Formula; Space group; Method; Result; expt.
zirconium germanide Zr5Ge4; P63/mcm; r2SCAN; "elastic stiffness constant C11 256 GPa; elastic stiffness constant C12 78.3 GPa; elastic stiffness constant C13 69.9 GPa; elastic stiffness constant C33 224 GPa; elastic stiffness constant C44 83.6 GPa"; -
strontium silver arsenide SrAgAs; I41md; r2SCAN+rVV10; "Bader volume averaged over Sr sites 19.8 Å3; Bader volume averaged over Ag sites 24.9 Å3; Bader volume averaged over As sites 30.5 Å3"; -
IrK2Cl4F2; I4/mmm; r2SCAN shifted to the HSE06 gap; "zero-frequency electronic refractive index 1.76; electronic dielectric constant 3.11; refractive index at 589 nm 1.83; Δn (long-wavelength limit) 0.165; birefringence Δn at 589 nm 0.224; direct optical absorption onset E_onset at 1 μm⁻¹ 2.81 eV"; -
AgK4At3; Cmmm; r2SCAN+rVV10; E(VB) − E(VB−1) 1.62 eV; -
Sr3Au4Zn2; C2/m; r2SCAN; "principal component of the electric field gradient at the zinc site 4.24 ×10²¹ V/m²; quadrupole asymmetry parameter for zinc 0.09; absolute value of the nuclear quadrupole coupling constant of zinc 12.5 MHz; highest Zn NQR frequency 3.75 MHz"; -
Ni4La2GeP3; P-4m2; r2SCAN; "Re εr at 633 nm wavelength 2.5; imaginary relative permittivity (2nk) at 633 nm 16"; -
magnesium nickel silicide Mg2Ni3Si; R-3m; r2SCAN; "absolute value of the nuclear quadrupole coupling constant of nickel 15.4 MHz; highest Ni NQR frequency 8.85 MHz; principal component of the electric field gradient at the silicon site -3.73 ×10²¹ V/m²; quadrupole asymmetry parameter for silicon 0.00"; -
Mg3TeO6; R3; r2SCAN; "shear modulus 87.7 GPa; elastic modulus 220 GPa; Poisson ratio (ν) 0.26; mass density 4.65 g cm⁻³; incompressibility K 151 GPa; A^U 0.14"; Mg3TeO6 (rhombohedral Mg3TeO6 type, R-3): density 4.47 g/cm³ (X-ray density)
In-Sn compound In3Sn; Fm-3m; r2SCAN; DOS at EF 0.43 per eV per atom; -
TiNb4S8; P63/mmc; HSE06; size of the largest magnetic moment inside any titanium atomic sphere 0.75 Bohr magnetons; -
calcium rhodium silicide Ca2RhSi2; C2/m; r2SCAN; average interband contribution to Im(ε) in the 800–2500 nm range 20; -
SrZn4Si3; P4/mmm; r2SCAN; V/N 18.1 Å3/atom; -